When Cu2HgS3SeSn (Cm) is calculated with DFT-r2SCAN, the lattice parameter a is 7.999 angstrom, the b lattice parameter is 8.000 angstrom, the unit cell dimension c is 6.810 angstrom, the ρ is 5.826 g/cm^3, the avg. NN distance rNN is 2.370 angstrom and the conventional unit cell angle β is 125.6 °.